methylated a-SiO2 (SiOCH model) with 2.8 Si-CH3 and 1.4 OH per nm², reaction O-H* + Mo(PhEt)2 → O-Mo(PhEt)(PhEt·H)* (Mo(PhEt)2 = bis(ethylbenzene)molybdenum), 1.45 nm² supercell | optB88-vdW//r2SCAN+rVV10 (remark: r2SCAN+rVV10 missed its lab check on barriers; a lower path may exist; one patch of a glass that a learned potential made; the saddle may be that of another motion; the slab may have a lower form) | ETS − EIS, with the adsorbed state as initial state (IS): 1.35 eV | transition-state energy relative to the separated reactants: 0.24 eV